Ba₂HfSbO₆ (R3m) | DFT (r2SCAN) | magnetic moment: 0.00 μB/atom
Y₂GaSn₃ (Amm2) | DFT (r2SCAN) | magnetic moment: 0.00 μB/atom
YIn2 (P63/mmc) | DFT (r2SCAN) | magnetic moment: 0.00 μB/atom
phosphorus nitride imide (Cc) | r²SCAN+rVV10 | magnetic moment: 0.00 μB/atom
GaGeTe (R-3m) | rev-vdW-DF2 | magnetic moment: 0.00 μB/atom
Li2NiGe2 (I41/amd) | DFT (r2SCAN) | magnetic moment: 0.00 μB/atom
RbTaO2(OH)2 (P31m) | DFT-PBEsol | magnetic moment: 0.00 μB/atom
double perovskite Ba₂YSbO₆ | hybrid DFT (HSE06) | magnetic moment: 0.00 μB/atom
LaRu₃Ge₂ (P6/mmm) | DFT (r2SCAN) | magnetic moment: 0.00 μB/atom
Ba2PtGa (Amm2) | DFT (r2SCAN) | magnetic moment: 0.00 μB/atom
LiP4 (C2/m) | DFT (r2SCAN) | magnetic moment: 0.00 μB/atom
BiPO4 (P21/m) | DFT (r2SCAN) | magnetic moment: 0.00 μB/atom
LaMgSiB₃ (I4/mmm) | DFT (r2SCAN) | magnetic moment: 0.00 μB/atom
Ti₃S₄ (P6₃/m) | DFT (r2SCAN) | magnetic moment: 0.00 μB/atom
ordered Cs₀.₅Rb₀.₅I (R3̄m) | r²SCAN+rVV10 | magnetic moment: 0.00 μB/atom
Rb₂Cu₂TiS₄ (P4₂/mcm) | DFT (r2SCAN) | magnetic moment: 0.00 μB/atom
Mg₂HgTe₃ (P3m1) | r²SCAN+rVV10 | magnetic moment: 0.00 μB/atom
lithium aluminium oxide (Fmm2) | DFT (r2SCAN) | magnetic moment: 0.00 μB/atom
NaAsTe₂ (Cc) | r²SCAN+rVV10 | magnetic moment: 0.00 μB/atom
MgTa4H6 (R-3m) | DFT (r2SCAN) | magnetic moment: 0.00 μB/atom
Mg₃Al₂N₄ (P3̄m1) | DFT (r2SCAN) | magnetic moment: 0.00 μB/atom
magnesium carbodiimide (I4̄2d) | r²SCAN+rVV10 | magnetic moment: 0.00 μB/atom
CaScNb₂N₄ (P3̄m1) | DFT (r2SCAN) | magnetic moment: 0.00 μB/atom
ordered Mg₀.₅Hg₀.₅O (P6₃/mmc) | hybrid DFT (HSE06) | magnetic moment: 0.00 μB/atom
Pd₂CuGa (I4/mmm) | DFT-PBEsol | magnetic moment: 0.00 μB/atom
BaLa2ON2 (Cm) | DFT (r2SCAN) | magnetic moment: 0.00 μB/atom
KTi₂Ni₃Bi₃ (Imm2) | DFT (r2SCAN) | magnetic moment: 0.00 μB/atom
RbInZrBr₆ (R3) | r²SCAN+rVV10 | magnetic moment: 0.00 μB/atom
2H-copper indium oxide (P6₃/mmc) | DFT (r2SCAN) | magnetic moment: 0.00 μB/atom
K₄P₂S₆ (C2/m) | DFT (r2SCAN) | magnetic moment: 0.00 μB/atom
MgAlF₅ (C2/c) | r²SCAN+rVV10 | magnetic moment: 0.00 μB/atom
Sc2BeBS (P-6m2) | DFT (r2SCAN) | magnetic moment: 0.00 μB/atom